[r2SCAN molecular dynamics] hydrogen-terminated silicon (100)-(2×1) with singly capped dimer atoms and 3.4 × 10¹⁴ cm⁻² of chlorine in place of hydrogen, recoil ejection of SiCl from the surface, 1.18 nm² cell, 0 K, one simulation of a 10.13 eV kick along the outward normal to the whole SiCl unit, which is anchored by 3 Si-Si bonds and whose Si sits 1.96 Å below the top atom: change in potential energy ΔU at t = 9.46 fs = 0.97 eV, change in potential energy ΔU at t = 19.61 fs = 2.87 eV, change in potential energy ΔU at t = 32.69 fs = 4.94 eV, change in potential energy ΔU at t = 47.8 fs = 6.16 eV, change in potential energy ΔU at t = 65.4 fs = 6.91 eV, change in potential energy ΔU at t = 85.2 fs = 7.17 eV